Within r2SCAN, monoclinic ScY₂Li₃S₆ [C2/m] is found to have a V/N of 19.6 A^3/atom.
Within r2SCAN shifted to the HSE06 gap, Zr₂Gd₂O₇ pyrochlore is found to have a direct absorption onset at α = 10 μm⁻¹ of 5.93 eV, a coefficient of direct absorption for 589 nm light of 0.00 per μm and a photovoltaic efficiency limit of a 0.5 μm film from direct optical transitions of 0.0 %.
RhZn3 [I4/mmm] was studied in r2SCAN, where its ε2 at 3 eV excluding the intraband (Drude) term equals 14 and its ε2 at 5 eV excluding the intraband (Drude) term equals 8.8.
orthorhombic NbGe₂ [Fddd] was studied in r2SCAN, where its magnitude of CQ(Ge) equals 54.7 MHz and its highest pure quadrupole resonance frequency of germanium equals 9.08 MHz.
rhombohedral Pt₂RhCoLa₆ [R3] was studied in r2SCAN, where its Vzz(Co) equals -1.09 ×10²¹ V/m², its ηQ(Co) equals 0.00, its magnitude of CQ(Co) equals 11.0 MHz, its highest pure quadrupole resonance frequency of cobalt equals 2.36 MHz, its Vzz(Rh) equals -4.02 ×10²¹ V/m² and its ηQ(Rh) equals 0.00.
orthorhombic TiLa₃Se₆ [Cmc2₁] was studied in r2SCAN+rVV10, where its net magnetic moment μ equals 0.10 μB/atom.
Within HSE06, C28H40B2N8Ni [P-1] is found to have a calculated bandgap energy of 4.67 eV.
Within r2SCAN, monoclinic La₂C₂Te [C2/c] is found to have a ρλ figure of merit along the worst transport axis of 593 ×10⁻¹⁶ Ω m².
Within r2SCAN+rVV10, Tl2PuSnSe4 [P2/m] is found to have a Vzz(Sn) of 1.74 ×10²¹ V/m² and a ηQ(Sn) of 0.28.
LiMgBrCl2 [P21/m] was studied in HSE06, where its calculated smallest valence-to-conduction band separation at the same k-point equals 6.30 eV, its calculated Eg (with SOC) equals 6.17 eV and its calculated minimum vertical band gap in the presence of SOC equals 6.17 eV.
Ba2LaRuO6 [R-3] was studied in r2SCAN, where its Vzz(O) equals 4.72 ×10²¹ V/m², its ηQ(O) equals 0.18, its magnitude of CQ(O) equals 2.92 MHz and its highest pure quadrupole resonance frequency of oxygen equals 0.870 MHz.
LiMgPb2 [P4/mmm] was studied in r2SCAN, where its minimum Li–Pb interatomic distance equals 3.12 Å and its minimum Mg–Pb interatomic distance equals 3.18 Å.